First-principles data

4H-SiC (P63mc) with Sb on 2.08% of the C sites (1.0×10²¹ cm⁻³), periodic array of neutral dopants, site beside 4 Si (hexagonal), at the undoped r2SCAN lattice, site symmetry 3m, no spin-orbit coupling | TASK on r²SCAN geometries (remark: not checked against measurements; another form is close in energy, and other methods may prefer it) | doping-induced shift of the lowest level of the split conduction band edge -0.566 eV | spectral weight (split conduction band edge, lowest level) 24 % | ΔEC on doping, 2nd-lowest sublevel of the split edge -0.069 eV | spectral weight of the second-lowest sublevel of the split CBM 8 % | doping-induced shift of the third-lowest sublevel of the split conduction band edge 0.015 eV | spectral weight of the third-lowest level into which the conduction band edge splits 65 %